{"formula": "SnBiSbTe₄", "sg": "#160", "xc": "rVV10", "calculated smallest direct gap [eV]": 0.233}
{"formula": "Ba₂AlTaO₆", "sg": "#123", "case": "+2% (001) biaxial strain", "xc": "GW (G0W0@PBE)", "calculated smallest direct gap [eV]": 2.688}
{"formula": "FeSi-type OsSi", "xc": "HSE06", "calculated smallest direct gap [eV]": 1.224, "experiment": "band gap 0.34 eV (direct)"}
{"formula": "Ba2SrZr2Nb2O12", "sg": "R-3m", "xc": "HSE06@PBE", "calculated smallest direct gap [eV]": 4.060}
{"formula": "tetragonal BaTiO3", "sg": "P4mm", "xc": "HSE06", "calculated smallest direct gap [eV]": 3.665, "experiment": "smallest direct gap 3.13 eV (tetragonal, single crystal, 298 K, from k^2 extrapolation, optical absorption edge)"}
{"formula": "ordered Hf₀.₇₅Ti₀.₂₅O₂", "sg": "#65", "xc": "GW (G0W0@PBE)", "calculated smallest direct gap [eV]": 3.218}
{"formula": "SnGeSi₂O₈", "sg": "#143", "case": "at 4 GPa", "xc": "r2SCAN+D3(BJ)", "calculated smallest direct gap [eV]": 3.809}
{"formula": "ordered W₀.₅Mo₀.₅S₂", "case": "atomically thin sheet, biaxial strain ε∥ = +1%", "xc": "HSE06", "calculated smallest direct gap [eV]": 2.114}
{"formula": "Ga5AlAs6", "sg": "Cm", "case": "+1% biaxial strain in the (001) plane", "xc": "mBJ", "calculated smallest direct gap [eV]": 1.446}
{"formula": "GeSi₅", "sg": "#156", "xc": "PBEsol", "calculated smallest direct gap [eV]": 1.376}
{"formula": "ordered PtS₀.₅Se₁.₅", "case": "atomically thin sheet, biaxial strain ε∥ = +2%", "xc": "GFN1-xTB (tight binding)", "calculated smallest direct gap [eV]": 1.127}
{"formula": "wurtzite MgTe", "xc": "HSE06", "calculated smallest direct gap [eV]": 3.132, "experiment": "band gap 3.49 eV (β, wurtzite, direct)"}